heavily Hf-doped ZnO (P6₃mc) at a doping level of 5.9×10²⁰ cm⁻³ (1.39% of Zn replaced), neutral dopants on a regular lattice, r2SCAN cell of the dopant-free crystal
functional: r2SCAN meta-GGA
remark: not checked against measurements
mean linear lattice strain if the cell were freed: 0.266 %
lattice strain along c if the cell were freed: 0.179 %
lattice strain perpendicular to c if the cell were freed: 0.310 %
linear lattice strain per dopant density: 4.53 Å³
calculated change in the band gap from the dopants' lattice strain alone: -0.010 eV